hydroxylated monoclinic HfO2(001) with 7.6 bridging OH per nm², recoil ejection of Hf from the surface, momentum imparted along the outward normal to Hf lying 1.70 Å below the uppermost atom and held to the surface by 6 Hf-O bonds, 1.06 nm² surface cell at 0 K
functional: PBEsol on r²SCAN geometries
remark: not checked against measurements
frozen-atom removal energy (to take neutral Hf far away with every atom frozen): 24.63 eV